Computed values

Crystal; Symmetry; Case; Theory; Remark; Result
Na2BiInSe4; P2/m, #10; -; r2SCAN+rVV10+SOC; -; formation energy -0.88 eV per atom
hexagonal perovskite Ba5Ta4O15; -; -1.6% uniaxial strain along [1-100]; PET-OMat-S (machine-learned potential); without LO-TO splitting; highest zone-center phonon frequency 836 cm⁻¹
In6P5As; C222; -; PET-MAD-S 1.6 (machine-learned potential); -; volume 26.2 Å³ per atom
KRhO2; P63/mmc; -; DFT-r2SCAN; -; mean electron effective mass 1.26 electron masses